Simulation summary

CaGe₂Pt₄ in P4₂/mnm, tetragonal by r2SCAN → Ca 3d projected DOS at the Fermi level (states/eV per Ca atom) 0.26, Pt 5d projected DOS at the Fermi level (states/eV per Pt atom) 0.35, Ge 4s projected DOS at the Fermi level (states/eV per Ge atom) 0.059, Ge 4p projected DOS at the Fermi level (states/eV per Ge atom) 0.43
CaPd₄Sb₂ in P4₂/mnm, tetragonal by r2SCAN → Ca 3d projected DOS at the Fermi level (states/eV per Ca atom) 0.41, Pd 4d projected DOS at the Fermi level (states/eV per Pd atom) 0.36, Sb 5s projected DOS at the Fermi level (states/eV per Sb atom) 0.035, Sb 5p projected DOS at the Fermi level (states/eV per Sb atom) 0.66
perovskite CaH₃Pd by r2SCAN → Ca 3d projected DOS at the Fermi level (states/eV per Ca atom) 0.20, Pd 4d projected DOS at the Fermi level (states/eV per Pd atom) 0.20, H 1s projected DOS at the Fermi level (states/eV per H atom) 0.052
Ag₂Ca₄O in I4/mmm, tetragonal by r2SCAN → Ca 3d projected DOS at the Fermi level (states/eV per Ca atom) 0.27, Ag 4d projected DOS at the Fermi level (states/eV per Ag atom) 0.014, O 2p projected DOS at the Fermi level (states/eV per O atom) 0.031
Al₃Pt₇ in C2/m, monoclinic by r2SCAN → Pt 5d projected DOS at the Fermi level (states/eV per Pt atom) 0.38, Al 3p projected DOS at the Fermi level (states/eV per Al atom) 0.16
Ga₃IrSc₄ in Pmm2, orthorhombic by r2SCAN → Sc 3d projected DOS at the Fermi level (states/eV per Sc atom) 0.77, Ir 5d projected DOS at the Fermi level (states/eV per Ir atom) 0.44, Ga 4s projected DOS at the Fermi level (states/eV per Ga atom) 0.020, Ga 4p projected DOS at the Fermi level (states/eV per Ga atom) 0.34
GePd₃Si₂Ti₃ in P6̄2m, hexagonal by r2SCAN → Ti 3d projected DOS at the Fermi level (states/eV per Ti atom) 1.07, Pd 4d projected DOS at the Fermi level (states/eV per Pd atom) 0.25, Ge 4s projected DOS at the Fermi level (states/eV per Ge atom) 0.007, Ge 4p projected DOS at the Fermi level (states/eV per Ge atom) 0.40, Si 3p projected DOS at the Fermi level (states/eV per Si atom) 0.12
Co₅P₂Pa in Immm, orthorhombic by r2SCAN → Pa 6d projected DOS at the Fermi level (states/eV per Pa atom) 0.18, Pa 5f projected DOS at the Fermi level (states/eV per Pa atom) 0.48, Co 3d projected DOS at the Fermi level (states/eV per Co atom) 0.54, P 3p projected DOS at the Fermi level (states/eV per P atom) 0.098
C₃ScTiW₂ in Cm, monoclinic by r2SCAN → Sc 3d projected DOS at the Fermi level (states/eV per Sc atom) 0.28, Ti 3d projected DOS at the Fermi level (states/eV per Ti atom) 0.42, W 5d projected DOS at the Fermi level (states/eV per W atom) 0.71, C 2p projected DOS at the Fermi level (states/eV per C atom) 0.13
La₃OPd in Pnma, orthorhombic by r2SCAN → La 5d projected DOS at the Fermi level (states/eV per La atom) 0.89, La 4f projected DOS at the Fermi level (states/eV per La atom) 0.094, Pd 4d projected DOS at the Fermi level (states/eV per Pd atom) 0.18, O 2p projected DOS at the Fermi level (states/eV per O atom) 0.037
Y3Mg3Zn2Ga in P-62m by r2SCAN → Y 4d projected DOS at the Fermi level (states/eV per Y atom) 1.24, Zn 3d projected DOS at the Fermi level (states/eV per Zn atom) 0.012, Ga 4s projected DOS at the Fermi level (states/eV per Ga atom) 0.006, Ga 4p projected DOS at the Fermi level (states/eV per Ga atom) 0.39
In₃SnSr in Cmcm, orthorhombic by r2SCAN → Sr 4d projected DOS at the Fermi level (states/eV per Sr atom) 0.17, In 5s projected DOS at the Fermi level (states/eV per In atom) 0.085, In 5p projected DOS at the Fermi level (states/eV per In atom) 0.21, Sn 5s projected DOS at the Fermi level (states/eV per Sn atom) 0.085, Sn 5p projected DOS at the Fermi level (states/eV per Sn atom) 0.19
Al₅Sc₃ in Cmcm, orthorhombic by r2SCAN → Sc 3d projected DOS at the Fermi level (states/eV per Sc atom) 0.79, Al 3p projected DOS at the Fermi level (states/eV per Al atom) 0.26
HfPdAuGa in F-43m by r2SCAN → Hf 5d projected DOS at the Fermi level (states/eV per Hf atom) 0.69, Pd 4d projected DOS at the Fermi level (states/eV per Pd atom) 0.20, Au 5d projected DOS at the Fermi level (states/eV per Au atom) 0.11, Ga 4s projected DOS at the Fermi level (states/eV per Ga atom) 0.030, Ga 4p projected DOS at the Fermi level (states/eV per Ga atom) 0.29
La₂Pd₆Si in R3̄m, rhombohedral by r2SCAN → La 5d projected DOS at the Fermi level (states/eV per La atom) 0.55, La 4f projected DOS at the Fermi level (states/eV per La atom) 0.052, Pd 4d projected DOS at the Fermi level (states/eV per Pd atom) 0.15, Si 3p projected DOS at the Fermi level (states/eV per Si atom) 0.46
N₄SrZr₃ in P6₃/mmc, hexagonal by r2SCAN → Sr 4d projected DOS at the Fermi level (states/eV per Sr atom) 0.18, Zr 4d projected DOS at the Fermi level (states/eV per Zr atom) 0.39, N 2p projected DOS at the Fermi level (states/eV per N atom) 0.071
B₂MgRh₅Ti₂ in P4/mbm, tetragonal by r2SCAN → Ti 3d projected DOS at the Fermi level (states/eV per Ti atom) 0.50, Rh 4d projected DOS at the Fermi level (states/eV per Rh atom) 0.24, B 2p projected DOS at the Fermi level (states/eV per B atom) 0.088
AsS₂Sc₆Te₃ in C2/m, monoclinic by r2SCAN → Sc 3d projected DOS at the Fermi level (states/eV per Sc atom) 0.76, As 4s projected DOS at the Fermi level (states/eV per As atom) 0.004, As 4p projected DOS at the Fermi level (states/eV per As atom) 0.048, Te 5s projected DOS at the Fermi level (states/eV per Te atom) 0.004, Te 5p projected DOS at the Fermi level (states/eV per Te atom) 0.071, S 3p projected DOS at the Fermi level (states/eV per S atom) 0.028
GaNiSc₄ in C2/c, monoclinic by r2SCAN → Sc 3d projected DOS at the Fermi level (states/eV per Sc atom) 0.94, Ni 3d projected DOS at the Fermi level (states/eV per Ni atom) 0.30, Ga 4s projected DOS at the Fermi level (states/eV per Ga atom) 0.028, Ga 4p projected DOS at the Fermi level (states/eV per Ga atom) 0.34
ordered Ba₀.₀₅Ca₀.₉₅ in P4/mmm, tetragonal by r2SCAN → Ba 5d projected DOS at the Fermi level (states/eV per Ba atom) 1.53, Ca 3d projected DOS at the Fermi level (states/eV per Ca atom) 0.87
BaCuSi₂Zn in I4̄m2, tetragonal by r2SCAN → Ba 5d projected DOS at the Fermi level (states/eV per Ba atom) 0.35, Cu 3d projected DOS at the Fermi level (states/eV per Cu atom) 0.13, Zn 3d projected DOS at the Fermi level (states/eV per Zn atom) 0.015, Si 3p projected DOS at the Fermi level (states/eV per Si atom) 0.41
P₃SSe₄Y₈ in R3̄m, rhombohedral by r2SCAN → Y 4d projected DOS at the Fermi level (states/eV per Y atom) 0.48, P 3p projected DOS at the Fermi level (states/eV per P atom) 0.050, Se 4p projected DOS at the Fermi level (states/eV per Se atom) 0.063, S 3p projected DOS at the Fermi level (states/eV per S atom) 0.042
C₃Ca₂Mn₂ in C2/m, monoclinic by r2SCAN → Ca 3d projected DOS at the Fermi level (states/eV per Ca atom) 0.17, Mn 3d projected DOS at the Fermi level (states/eV per Mn atom) 0.75, C 2p projected DOS at the Fermi level (states/eV per C atom) 0.13
FeNb₆Ni in Pm3̄, cubic by r2SCAN → Nb 4d projected DOS at the Fermi level (states/eV per Nb atom) 0.88, Fe 3d projected DOS at the Fermi level (states/eV per Fe atom) 0.73, Ni 3d projected DOS at the Fermi level (states/eV per Ni atom) 1.08
GeLa₆S₃Sb₂ in C2/m, monoclinic by r2SCAN+rVV10 → S 3p projected DOS at the Fermi level (states/eV per S atom) 0.048
NiPd₃Ti₈ in P4/mmm, tetragonal by r2SCAN → Ti 3d projected DOS at the Fermi level (states/eV per Ti atom) 0.62, Ni 3d projected DOS at the Fermi level (states/eV per Ni atom) 0.40, Pd 4d projected DOS at the Fermi level (states/eV per Pd atom) 0.21
AlCrIrTi in F4̄3m, cubic by r2SCAN → Ti 3d projected DOS at the Fermi level (states/eV per Ti atom) 0.65, Cr 3d projected DOS at the Fermi level (states/eV per Cr atom) 1.61, Ir 5d projected DOS at the Fermi level (states/eV per Ir atom) 0.24, Al 3p projected DOS at the Fermi level (states/eV per Al atom) 0.054
YAl2 in Fd-3m by r2SCAN → Y 4d projected DOS at the Fermi level (states/eV per Y atom) 0.99, Al 3p projected DOS at the Fermi level (states/eV per Al atom) 0.32
Al₃Pt₁₂W in P4/mmm, tetragonal by r2SCAN → W 5d projected DOS at the Fermi level (states/eV per W atom) 1.17, Pt 5d projected DOS at the Fermi level (states/eV per Pt atom) 0.50, Al 3p projected DOS at the Fermi level (states/eV per Al atom) 0.087
Ag₉Ba₃Zn₂ in Immm, orthorhombic by r2SCAN → Ba 5d projected DOS at the Fermi level (states/eV per Ba atom) 0.62, Ag 4d projected DOS at the Fermi level (states/eV per Ag atom) 0.029, Zn 3d projected DOS at the Fermi level (states/eV per Zn atom) 0.004
Ca₇Pt₄Sn₁₃ in P4/m, tetragonal by r2SCAN → Ca 3d projected DOS at the Fermi level (states/eV per Ca atom) 0.32, Pt 5d projected DOS at the Fermi level (states/eV per Pt atom) 0.28, Sn 5s projected DOS at the Fermi level (states/eV per Sn atom) 0.062, Sn 5p projected DOS at the Fermi level (states/eV per Sn atom) 0.42
Al₅CoCr in P4/mmm, tetragonal by r2SCAN → Cr 3d projected DOS at the Fermi level (states/eV per Cr atom) 0.62, Co 3d projected DOS at the Fermi level (states/eV per Co atom) 0.62, Al 3p projected DOS at the Fermi level (states/eV per Al atom) 0.18